A Ga atom (with a share of the trapped electrons; neighbours O at 1.96, 1.97 and 1.97 Å; nearest metal Zn at 2.66 Å; 1.22 Å from the defect) at an O vacancy (charge 0; the missing O was bonded to 2 Ga and 2 Zn; nearest metals Ga at 1.2 Å, Zn at 1.8 Å, Zn at 1.9 Å, Ga at 2.6 Å and Ga at 2.9 Å) in low-density a-InGaZnO4 (ρ = 5.53 g/cm³) was studied in r2SCAN ΔSCF (remark: not checked against measurements; a learned potential made the glass), where its ΔEB(Ga 2p) with respect to the pristine-film Ga average equals 0.27 eV.